{"formula": "amorphous Ga2O3", "case": "Ga atom (bonded to 4 O at 1.86 to 1.92 Å), defect-free, quenched sample 7", "xc": "r2SCAN with semicore states", "remark": "such values missed their lab check; a learned potential made the glass", "⁷¹Ga QCC (C_Q) [MHz]": 15.7}
{"formula": "amorphous Ga-Zn mixed oxide with a molar Ga-to-Zn ratio of 5:1", "case": "Ga atom (bonded to 4 O at 1.80 to 1.94 Å), defect-free, melt-quenched sample 7", "xc": "r2SCAN with semicore states", "remark": "such values missed their lab check; a learned potential made the glass", "⁷¹Ga QCC (C_Q) [MHz]": 27.1}